DFT results

amorphous SiO2 surface bearing 4.1 Si-CH3 groups per square nanometer, etch step (*O)3Si(CH3) + HF(g) → (*O)2SiF(CH3) + *OH (HF breaking the Si-O back bond), scission of the 1.62 Å bond at the Si with starting bonds Si-O 1.62, 1.64, 1.67 Å and Si-C 1.85 Å, in-plane cell area 1.45 nm² by r²SCAN+rVV10 (remark: one patch of a glass that a learned potential made; one site of one small amorphous model; charges from the smooth valence density) → overall Bader (AIM) charge on the atoms of gas-phase origin at the TS geometry -0.12 e
bare β-Si3N4(10-10), etch step HCl(g) → Cl (on 1 Si) + H (on 1 N) (HCl splitting its H-Cl bond, starting over Si and N), 1.32 nm² cell by r²SCAN+rVV10 (remark: charges from the smooth valence density) → overall Bader (AIM) charge on the atoms of gas-phase origin at the TS geometry 0.01 e, sum of the Bader charges of the atoms from the gas phase (products adsorbed) -0.27 e
pristine GaN(10-10), etch step CH3F(g) → CH3 (on 1 N) + F (on 1 Ga) (CH3F breaking its C-F bond), lateral cell size: 0.99 nm² by r²SCAN+rVV10 (remark: charges from the smooth valence density) → overall Bader (AIM) charge on the atoms of gas-phase origin at the TS geometry -0.21 e, sum of the Bader charges of the atoms from the gas phase (products adsorbed) -0.39 e
fluorinated α-Al2O3(0001), with 5.1 terminal F and 5.1 bridging F per nm², etch step *AlF2 + HF(g) → *AlF2-F + H (on 1 O) (HF splitting its H-F bond), lateral cell size: 1.37 nm² by r²SCAN+rVV10 (remark: charges from the smooth valence density) → overall Bader (AIM) charge on the atoms of gas-phase origin at the TS geometry -0.02 e